Calculated properties

HISS gives a substitutional Sr impurity at the Hf site in o-HfO₂ (space group Pca2₁, no. 29) (total spin moment of 0 μB in the 0 charge state and 1 μB in the -1 charge state) (remark: a lower electronic state was found; one charge is never the lowest (negative U); from an extrapolated curve; such barriers missed their lab check, and real ones can be far lower) a ΔEb for electron capture, q = 0 (classical, from potential energy curves along the configuration coordinate) of 0.00 eV, a Marcus barrier for conduction-band electron capture by the 0 charge state of 0.09 eV and a non-radiative hole-capture barrier by Marcus theory, starting from charge state -1 of 0.27 eV.
PBEsol on rescaled r2SCAN geometries gives one Br atom captured by the Al monovacancy in RhAl (space group Pm3̄m, no. 221) (Br coordinated by 8 Rh and 6 Al, vacancy formation energy included, Br from HBr releasing H₂, removed Al referenced to elemental Al) (remark: not checked against measurements) an E_sol (no ZPE) of 5.43 eV and a ΔE_sol (with r2SCAN ZPE correction) of 5.43 eV.
r2SCAN meta-GGA gives an In atom (bonded to 5 O; 3.64 Å from the defect) at an O vacancy (charge +2; the missing O was bonded to 2 In and 1 Zn; nearest metals Zn at 2.3 Å, In at 2.3 Å, In at 2.5 Å, Zn at 3.0 Å and Zn at 3.1 Å) in amorphous indium-zinc oxide (5:1 In:Zn) (remark: such values missed their lab check, which had only other elements; a learned potential made the glass; the sign means little, as η is near 1) a C_Q(¹¹⁵In) of 151 MHz and an EFG tensor asymmetry of 0.94.
r2SCAN+rVV10 predicts that perovskite BaZrO₃ with 1 Y substituting for Zr and 1 H interstitial per 8 formula units (minimum-energy configuration among those sampled, fully optimized, P1 symmetry, a ≤ b ≤ c in pseudocubic notation) (remark: this method missed its lab check; the cell is polar, so this may be a frozen ferroelectric's response) has a soft-mode frequency along the a axis of 117 cm-1, a soft phonon frequency for polarization along b of 99 cm-1, a soft-mode frequency (E ∥ c) of 132 cm-1, a ratio of the soft-mode dielectric strength to the ionic permittivity along a of 0.21, a Δε_soft/ε_ion along b of 0.17 and a soft-mode dielectric strength normalised to the sum over all polar phonons (E ∥ c) of 0.19.
r2SCAN meta-GGA gives vacancy-mediated Be diffusion in Au (space group Fm3̄m, no. 225) (on the Au sublattice, in a pair with one Au vacancy) a Bader charge on Be at the saddle point of 1.57 e, a local magnetic moment on Be in the transition state of 0 μ_B, a relaxation volume at the saddle point of -11.0 Å^3 and a shortest Be-Au interatomic distance at the saddle point of 2.35 Å.
LAK on r2SCAN geometries gives an O vacancy holding one H (charge 0; as H on metal; the missing O was bonded to 2 Ga and 1 Zn; nearest metals Ga at 1.8 Å, Ga at 1.8 Å, Zn at 2.2 Å, Ga at 3.0 Å and Zn at 3.1 Å) in amorphous Ga-Zn oxide (Ga:Zn = 2:1) (remark: not checked against measurements; a learned potential made the glass; this form is never the stable one in HSE06) a standard deviation σ of the entire In, Ga and H hyperfine pattern in ESR of 171.2 mT, a second-moment width √M2 of the full In, Ga and H ESR hyperfine envelope omitting the nucleus with the largest share of M2 of 2.7 mT and a spin PR (fraction of the ~170-atom supercell) of 0.022.
RPBE//r2SCAN+rVV10 gives the etch reaction LaCl3(s) + 3 H(Me2amd)(g) → La(Me2amd)3(g) + 3 HCl(g) (Me2amd = N,N'-dimethylacetamidinate) of LaCl₃ (bulk) (space group P63/m) (remark: only r2SCAN+rVV10 has a lab check's verdict) an overall reaction energy per removed atom of 3.52 eV.
ωB97X-D3(BJ) predicts that the homogeneous gas-phase protolytic reaction between SnCl₄ and CH₃CH₂OH producing Sn(CH₃CH₂O)Cl₃ and HCl has a Sn–Cl bond distance (reacting bond, first reactant) of 2.28 Å, a BO_Mayer(Sn–Cl) of the reacting bond in reactant 1 of 1.04, a first reactant's Hirshfeld charge on tin of 0.56 e, a reacting H-O bond distance in reactant 2 of 0.96 Å and a H–O Mayer bond order in the second reactant (reacting bond) of 0.98.
BEEF-vdW on rev-vdW-DF2 geometries gives an ordered monolayer of the phosphonic acid C11H23O3P (R-PO(OH)2 → RPO3H* + ½ H2, R = undec-10-enyl) on bare W(110) surface (4.72 × 10¹⁴ molecules/cm², 1 per cell) (remark: not checked against measurements) a per-molecule reaction energy ΔEr (from the uncoated surface and gaseous reactant, ΔEr < 0 favorable) of -2.99 eV and a substrate work function before coating of 5.07 eV.
r2SCAN meta-GGA predicts that a substitutional C impurity at the O site neighboring the K interstitial in alpha-quartz SiO₂ (most stable configuration of each charge state) (remark: the supercell may bias an open shell's anisotropy; depends on the cell's size; not checked against measurements) has a dΔE_f/dε for (001) in-plane biaxial strain (positive in tension), q = +1, εF = 0 at the VBM of -190 meV/%, a strain derivative of the defect formation energy for uniaxial stress along [100] (tensile strain positive), charge state +1, EF at the VBM, minimum over defect orientations of -120 meV/% and a maximum strain derivative of the defect formation energy over orientations, uniaxial tension along [100], charge state +1, Fermi level at the VBM of -56 meV/%.
HSE06 hybrid DFT gives hydrogen interstitial (H_i) in amorphous In-Ti oxide with In:Ti = 5:1 (sample #4 (155 atoms), Fermi level at the CBM, relative to ½H₂) (remark: a learned potential made the glass; the activation energy is too high, to judge by measurements on In-Ga-Zn oxides) an E_f + Em (lowest formation energy, long-range migration barrier), q = +1 of 0.33 eV.
r2SCAN+rVV10 gives an O atom (in a molecule with no bond to the surface; bonded to C; accepting 2 H bonds from O) of intact adsorbed benzaldehyde on Si(100)-2×1 surface saturated with H–Si–Si–OH dimers, all oriented the same way within a row (coverage = 0.85/nm2) (remark: the surface is metastable, as it has a lower form; at best metastable, as a reacted form is lower) an O–C bond length of 1.23 Å, a shortest accepted hydrogen-bond distance r(H···A) with O as donor of 1.78 Å and a height h above the top non-H atom of the adsorbate-free slab of 1.3 Å.
PBE0-D3(BJ)//ωB97X-D3(BJ) predicts that the gas-phase reaction HfCp2Cl2 + Si(NH2)4 → Hf(NH2)CpCl2 + Si(NH2)3(cyclo[CHCHCHCHCH]) (second reactant: a molecular model of an amino group; surface modeled: silicon nitride) (remark: not checked against measurements; the saddle lies below the separated products; another of the model's groups binds in the highest saddle, which may lie too low) has a ΔH‡ (298 K, singlet path, vs. separated reactants) of 102.7 kJ/mol.
PBEsol ΔSCF on r2SCAN+rVV10 geometries predicts that an N atom (in C6H16NSi; bonded to 2 C and Si) of reacted SiH3(NiPr2) (split into C6H16NSi (on Cu) and H (on Cu)) on clean Cu(100) surface (coverage = 0.99/nm2) (remark: not checked against measurements; other products may be lower) has a vacuum-referenced N 1s BE shift (adsorbate-free substrate's work function added) from the gas-phase SiH₃(NiPr₂) value for N with bonds to 2 C and Si of -1.07 eV.
LC-ωPBE-D3(BJ)/SMD//B3LYP-D4 with no outer waters and a literature proton hydration energy predicts that the aqueous-phase deprotonation step [TiO(H₂PO₄)₂(H₂O)₃] → [Ti(H₂PO₄)₂(OH)₃(H₂O)]⁻ + H⁺ (ligand, in any protonation state: phosphate) (remark: the same calculation in ωB97M-V/SMD missed its lab check; the method's mean absolute error on like measurements is 4.1 log units) has a pKa value at 25 °C of 2.9.
ωB97M-V//ωB97X-D3(BJ) predicts that the gas-phase silylation Ni(Me-amd)2 + SiH4 → Ni(Me-amd)(SiH3) + HMe-amd (HMe-amd: N,N'-dimethylacetamidine, Me-amd: N,N'-dimethylacetamidinate) (remark: not checked against measurements; the saddle lies below the separated products) has an enthalpy barrier at 298 K with respect to the free reactants on the triplet potential energy surface of 88.8 kJ/mol.
a mean-field microkinetic model on RPBE//rev-vdW-DF2 (worse than guessing on published processes) predicts that thermal ALD of HfSi on Si-terminated HfSi(210) (axes b < c < a) from HfCp2Cl2, then SiCl4, then H2 (doses: 10 Pa for 2 s then 100 Pa for 10 s then 100 Pa for 10 s, with 5 s purges) (remark: this model missed its lab check; the model has no sink for the precursor's carbon, so any that stays limits growth; some by-products' volatility is assumed; no growth of HfSi; that may be false, as this functional puts deposition too far uphill) has a net per-cycle Hf growth at 100 °C of 0.00 atoms/nm², a net per-cycle Si growth at 100 °C of 0.00 atoms/nm², a net per-cycle Hf growth at 200 °C of 0.00 atoms/nm², a net per-cycle Si growth at 200 °C of 0.00 atoms/nm², a net per-cycle Hf growth at 400 °C of 0.021 atoms/nm² and a net per-cycle Si growth at 400 °C of 0.021 atoms/nm².
r2SCAN on HSE06 geometries predicts that a substitutional Ga impurity at the Si site neighboring a Si-on-C antisite defect in 4H-SiC (4H polytype, charge 0, spin 1/2, on the hexagonal site of Si and the quasi-cubic site of C, about Cs symmetry, nucleus: Si with 3 C at 1.87 to 1.88 Å and 1 Si at 2.15 Å, 2.15 Å from the atom with the most spin, mean of 2 alike) has a spin density integrated over the atom's Voronoi cell of 0.019 electrons.
r2SCAN+rVV10//rev-vdW-DF2 predicts that CH₃CHCHC(CH₃)O* → CH₃CCHC(CH₃)O* + H* on Al/Cu-terminated θ-CuAl₂(101) (remark: the same calculation in rev-vdW-DF2 missed its lab check) has a forward activation barrier from the adsorbed reactant of 1.28 eV and an apparent activation barrier, referenced to the gas-phase reactant of -0.88 eV.
HSE06-D3(BJ)//r2SCAN+rVV10 gives the etch step (*Ge)2(*GeH)Ge(SH) + HBr(g) → (*Ge)2(*GeH)GeBr + H2S(g) (HBr replacing SH) on Ge(100)-(2×1), with one SH and one H on each dimer, and every SH on the same side of the row (at the Ge that starts bonded to S at 2.27, Ge at 2.45, Ge at 2.46 and Ge at 2.51 Å, whose 2.27 Å bond breaks, 1.28 nm² cell) (remark: not checked against measurements) a reactant adsorption energy (negative if bound) of -0.44 eV, a ΔE_rxn with reactants and products at infinite separation of -0.38 eV, a reaction energy before product desorption (relative to isolated reactants) of -0.64 eV and a desorption energy E_des of the volatile product of 0.26 eV.
HSE06 ΔSCF on r2SCAN geometries gives an O atom (of a hydroxyl; neighbours Ga at 1.83 Å (which has 4 O), Zn at 1.95 Å (4 O); H at 0.996 Å; 1.0 Å from the defect) at interstitial H (charge -1; as a hydroxyl; nearest metals Ga at 2.4 Å, Zn at 2.5 Å, Zn at 2.5 Å, Ga at 2.8 Å and Ga at 3.0 Å) in amorphous gallium-zinc oxide (1:1 Ga:Zn) (remark: a learned potential made the glass; metals trap two of the electrons; without the cell's charged background, about 0.2 eV higher per unit of positive charge) an O 1s chemical shift in binding energy, referenced to the average of all O sites in the defect-free film of 0.97 eV.
r2SCAN on HSE06 geometries predicts that a substitutional Ga impurity at the Sn site neighboring a substitutional Ta impurity at the Sn site in rutile SnO₂ (charge +1, spin 1/2, about Cs symmetry, nucleus: Ta with 6 O at 1.90 to 2.06 Å, part of the defect, 4.83 Å from the atom with the most spin) has a spin density integrated over the atom's Voronoi cell of -0.001 electrons.
TASK predicts that Au on Si's site near the interface of pseudomorphic Si0.75Ge0.25 on Si(001) (2.0 Å into the Si from interface 1, at a site bonded to 4 Si) (remark: one site in one model; shallow levels aren't counted) has a lowest-energy charge state with the Fermi level at the Si₀.₇₅Ge₀.₂₅ valence band edge of 0.00 e and a thermodynamically stable charge state at EF = E_CBM in Si₀.₇₅Ge₀.₂₅ of -2 e.
PBE0-D3(BJ)//ωB97X-D3(BJ) predicts that the gas-phase dissociative ionization e⁻ + Cu(acac)(py) → Cu(py)⁺ + acac + 2 e⁻ (acac: acetylacetonato, py: pyridine) (remark: not checked against measurements) has a thermochemical threshold Eth(0 K) of 9.48 eV.
a collision-limit estimate on ωB97M-V//PBE0-D3(BJ) predicts that the gas-phase reaction ZnCpMe → ZnCp + Me (remark: not checked against measurements) has a log10 of an upper bound on the high-pressure rate constant in s⁻¹ at 200 °C of -15.9, a log10 of an upper bound on the high-pressure rate constant in s⁻¹ at 300 °C of -10.0 and a log10 of an upper bound on the high-pressure rate constant in s⁻¹ at 400 °C of -5.8.
DD-r2SCAN gives a substitutional C impurity at the N site neighboring a substitutional C impurity at the Si site in β-Si₃N₄ (most stable configuration of each charge state) (remark: the supercell may bias an open shell's anisotropy; not checked against measurements) a rate of change of formation energy with (001) in-plane biaxial tensile strain at charge 0 of 116 meV/%, a strain sensitivity of the defect formation energy under [100] uniaxial tensile stress, signed minimum over orientations (q = 0) of 11 meV/% and a strain sensitivity of the defect formation energy under [100] uniaxial tensile stress, signed maximum over orientations (q = 0) of 52 meV/%.
harmonic transition-state theory on r2SCAN+rVV10//rev-vdW-DF2 predicts that the reaction Al(CH3)(Cp)* → Al(CH3)* + (Cp)* on Al-terminated Ni2Al3(10-11) (remark: the same calculation in rev-vdW-DF2 missed its lab check on barriers) has a log10 of the forward rate constant in s⁻¹ at 200 °C of 9.5, a log10 of the forward rate constant in s⁻¹ at 300 °C of 10.2, a log10 of the forward rate constant in s⁻¹ at 400 °C of 10.7 and a common logarithm of the rate constant of the back reaction in s⁻¹ per site, at 300 °C and unit coverages of 1.5.
r2SCAN+rVV10 on rescaled rev-vdW-DF2 geometries gives one hafnium atom incorporated on the nickel sublattice of NiSi at 1.6 Å below the Ni/Si-terminated (010) face (lattice parameters b < a < c, Hf moves off the lattice site on relaxation) (remark: the same calculation in rev-vdW-DF2 missed its lab check on pure metals; metastable, as a structure with a displaced host atom lies lower) a ΔE for host + Hf(s) → host with Hf replacing one Ni + Ni(s, ferromagnetic) of 0.69 eV and a segregation energy E_seg with respect to the same type of site at a depth of 5.0 Å (negative if this site is favoured) of -1.69 eV.
r2SCAN+rVV10 with HSE06 band edges + a hydrogenic model with r2SCAN's band mass predicts that the Cu interstitial in ordered AlSb₀.₅As₀.₅ (space group P4̄m2, no. 115) (ordered alloy, under the most favorable growth conditions for the defect, Δμ_Cu = -0.11 eV relative to the elemental phase) (remark: a lower state may be missing; not checked against measurements) has a formation energy in the 0 charge state with the Fermi level at the valence band maximum of 1.93 eV.
HSE06 hybrid DFT gives a substitutional Tc impurity at the Ti site in antiferrodistortive SrTiO₃ (total spin moment of 1 μB in the +2 charge state and 2 μB in the +1 charge state) (remark: the carrier changes its orbital on the way; depends on the cell's size; may include a distortion of the host itself; from an extrapolated curve; such barriers missed their lab check, and real ones can be far lower) a ΔEb for electron capture, q = +2 (classical, from potential energy curves along the configuration coordinate) of 0.25 eV and an Eb,p (classical, CC diagram, q = +1 before capture) of 0.09 eV.
rev-vdW-DF2 gives Si₂H₆* → 2 SiH₃* on Cl-precovered Mo(321) (7.2 Cl/nm²) (lateral cell area: 1.11 nm²) (remark: not checked against measurements; the layer rearranges into a higher form than its reference, and a lower one may exist; an adsorbed state may be short-lived; it may split as it lands) a reaction energy relative to isolated adsorbed species, without coadsorbate interactions of -2.73 eV.
PBEsol ΔSCF on r2SCAN+rVV10 geometries gives a surface F atom (bonded to Al; 0.1 Å below the adsorbate-free surface's top heavy atom; one of 4 alike) beside intact adsorbed acetic acid on (0001) surface of AlN with three fluorine atoms for every four outermost aluminum atoms (coverage = 1.00/nm2) (remark: its lab check passed, but had no case like this; the slab has an unscreened polarization field; the slab's own field lowers the top's lines by roughly 0.55 eV against the substrate's; a bond of the surface opens) a F 1s core ionization energy (relative to the vacuum level of the surface with no adsorbate, calibrated using one experimental peak) of 690.41 eV.